{"formula": "MnB4", "sg": "Pnnm, orthorhombic", "xc": "r2SCAN+rVV10", "electronic density of states near the Fermi level (within about 0.2 eV) [states/eV per atom]": 0.112, "spin polarization near the Fermi level [%]": -21.01, "highest spin moment of any atom [Bohr magnetons]": 0.705}
{"formula": "SnZn3Ag12", "sg": "P4/mmm, tetragonal", "xc": "DFT-PBEsol", "E_f [eV atom⁻¹]": -0.03}
{"formula": "NiPt2Co3Fe2", "sg": "Amm2, orthorhombic", "xc": "MS-B86bl", "calculated band gap Eg [eV]": 0.00}
{"formula": "SnSrS3", "sg": "Pm-3m, cubic", "xc": "DFT-HSE06", "volume [Å^3/atom]": 24.7}
{"formula": "TaNb2Ni2Al7", "sg": "Cm", "xc": "DFT-PBEsol", "E_f [eV atom⁻¹]": -0.28}
{"formula": "ScBi2S4I", "sg": "C2/m, monoclinic", "xc": "BLYP", "remark": "doubtful: it includes the strain energy of another functional's geometry", "E_f [eV atom⁻¹]": -0.83}
{"formula": "Cs2N3Br", "sg": "P4/mbm", "xc": "rSCAN", "remark": "doubtful", "electron effective mass m* [m_0]": 0.70}
{"formula": "CoFe3N4", "sg": "P-43m, cubic", "xc": "DFT-PBEsol", "electronic density of states near the Fermi level (within about 0.2 eV) [states/eV per atom]": 0.523}